DFT results

MgCuAl2, (001)-oriented slab, thickness ≈ 11 Å, Ga substituted for the outermost Al
functional: r2SCAN+D4
work function: 4.6 eV

PtAsBr (space group P3m1, no. 156), freestanding sheet, 4L
functional: optB88-vdW
remark: doubtful
work function: 5.6 eV

(11-20) LaNiSnH2 surface (space group P6_3/mmc, no. 194), slab thickness = 6.7 Å
functional: r2SCAN meta-GGA
work function: 3.8 eV

(10-10) ZrTi2N3 surface (space group P-3m1, no. 164), slab thickness = 10.7 Å
functional: DFT (PBE)
work function: 4.0 eV

(1 0 0) PtNiSi2 surface (space group Pmn2_1, no. 31), slab thickness = 3.5 Å
functional: DFT (PBE)
work function: 4.5 eV

(1 1 0) Ni2MgSn surface (space group Fm-3m, no. 225), slab thickness = 10.8 Å
functional: PBE+rVV10L
work function: 4.2 eV

(1 0 0) HfNi2Si2 surface (space group I4/mmm, no. 139), slab thickness = 5.6 Å
functional: RPBE
work function: 4.5 eV

NiCu5, (010)-oriented slab, approximately 11 Å thick
functional: DFT (PBEsol)
work function: 4.7 eV